Calculated properties

When a surface Rh atom (bonded to 9 Rh, and to N of the adsorbate; 0.3 Å above the adsorbate-free surface's top heavy atom; one of 2 alike) beside intact adsorbed Ta(NMe2)5 on clean Rh(111) (coverage = 1.01/nm2) is calculated with RPBE ΔSCF on r²SCAN+rVV10 geometries (remark: its lab check passed, but had no case like this; at best metastable, as a reacted form is lower), the core-level Rh 3d5/2 binding energy (from the Fermi level, calibrated to one measured line) is 307.03 eV and the core-level Rh 3d5/2 binding-energy shift (relative to the substrate's own line) is -0.19 eV.